{"compound": "Cs2SiCl5F", "space_group": "I4mm", "method": "DFT (PBEsol)", "excess enthalpy over a mechanical mixture of Fm-3m Cs2SiF6 and Fm-3m Cs2SiCl6 [meV/atom]": 3.504}
{"compound": "Cs2SiCl2F4", "space_group": "I4/mmm", "method": "DFT (r2SCAN)", "remark": "doubtful: the cell and its end members may not have kept one structure", "excess enthalpy over a mechanical mixture of Fm-3m Cs2SiF6 and Fm-3m Cs2SiCl6 [meV/atom]": 7.396}
{"compound": "Cs2SiCl3F3", "space_group": "Fmm2", "method": "AM05", "remark": "doubtful: it includes the strain energy of another functional's geometry", "excess enthalpy over a mechanical mixture of Fm-3m Cs2SiF6 and Fm-3m Cs2SiCl6 [meV/atom]": 6.695}